Computed values

Formula	Symmetry	System	Theory	Remark	Result
Si3N4(10-10) (β phase, NH2: 4.5 nm⁻², NH: 4.5 nm⁻²)	-	B atom (bonded to 3 Cl, and to N of the surface) of intact adsorbed BCl3, 0.76 nm⁻² coverage	r2SCAN on r2SCAN+rVV10 geometries	-	Bader charge of B (ground state) 2.09 e; Bader charge of B (with the core hole, counting its charge) 0.74 e; adsorbate's gain of Bader electrons with the core hole (which overstates the charge transfer) 0.58
4H-silicon carbide	-	S–B defect pair (S(C)–B(C)), 4H polytype, charge -1, on the C site with 4 Si at 1.88 to 1.90 Å and the C site with 4 Si at 1.89 Å, atom: B with 4 Si at 1.87 to 1.92 Å, part of the defect	DFT-r2SCAN	-	Bader charge of B (ground state) -2.62 e
CoSi2	Fm-3m	cleavage through a sheet of interstitial B in the (111) plane, fluorite-type structure, 2.05 B per nm² or 1 per 4 primitive cells of the plane, neutral cell, cut between atomic planes 1.53 Å apart, with Si outermost on both sides, with B in the crystal before cleaving	DFT-r2SCAN	-	Bader charge of B -1.03 e; shortest B-Si distance 1.859 Å; expansion normal to the sheet 0.20 Å
titanium mononitride (TiN)	Fm-3m	decohesion at a (100) layer of interstitial boron atoms, 2.79 B/nm² (1 per 4 in-plane primitive cells), charge-neutral cell, cleavage between planes 2.12 Å apart, Ti and N outermost on both faces, B in the intact crystal before cleaving	DFT-r2SCAN	-	Bader charge of B 1.71 e; shortest B-N distance 1.491 Å; expansion normal to the sheet 0.15 Å
clean Cu(111)	-	B atom (in B2H5; bonded to 3 H and B, and to 3 Cu of the surface) of the adsorbed product of the step B2H6 → H* + B2H5* (B2H6 dissociates at its B-H bond), 1.14 nm⁻² coverage	r2SCAN on r2SCAN+rVV10 geometries	the product may have lower forms	Bader charge of B (ground state) 1.07 e; Bader charge of B (with the core hole, counting its charge) -0.45 e; adsorbate's gain of Bader electrons with the core hole (which overstates the charge transfer) 1.03
hexagonal boron nitride	-	Be–B defect pair (Be(B)–B(N)), at the measured lattice, charge +3, atom: B with 3 N at 1.50 to 1.54 Å and 1 Be at 2.00 Å, part of the defect	DFT-r2SCAN	-	Bader charge of B (ground state) 2.16 e; change in the Bader charge of B (from the perfect crystal) -0.06 e
Ni	Fm-3m	B trapped at a vacancy, ferromagnetic, B next to 8 Ni	RPBE	-	Bader charge of B -0.16 e; Bader volume of B 9.2 Å³; magnetic moment of B 0.03 μB; change in total magnetic moment from the perfect crystal -2.3 μB
zircon-type hafnium orthosilicate	-	F–B defect pair (F(O)–B(Si)), charge 0, atom: B with 3 O at 1.39 to 1.40 Å, part of the defect	DFT-r2SCAN	-	Bader charge of B (ground state) 2.37 e
Ti2CN	I41/amd	interstitial B diffusion, highest TS for 2D diffusion in the (001) plane, B coordination: 1 N + 1 C	DFT-r2SCAN	-	Bader charge of B 1.31 e; Bader volume of B 3.6 Å³
bare GaAs(110)	-	B atom (bonded to 3 F, and to As of the surface) of intact adsorbed BF3, coverage 0.74 per nm²	r2SCAN on r2SCAN+rVV10 geometries	-	Bader charge of B (ground state) 2.25 e; Bader charge of B (with the core hole, counting its charge) 1.82 e; adsorbate's gain of Bader electrons with the core hole (which overstates the charge transfer) 0.79